Computed values

At the PET-MAD-S 1.6 (machine-learned potential) level, CGeSi4 (space group Imm2) shows a formation energy of 0.25 eV/atom.
At the rev-vdW-DF2 level, WTaSe3Te (space group P3m1) (under uniaxial strain of +2% in the [1-100] direction) shows a volume of 22.8 Å³/atom.
According to RPBE, indium gallium arsenide (InGa2As3) (space group I-4m2) ((001)-plane biaxial strain: -1.6%) (remark: without LO-TO splitting) has a highest zone-center phonon of 248 cm-1.
According to DFT (PBE), willemite-II trisilicon tetranitride has a bulk modulus of 251 GPa. Experimentally, Si3N4 (β, P63/m) has a bulk modulus of 234 GPa (ceramic, hot-pressed, textured).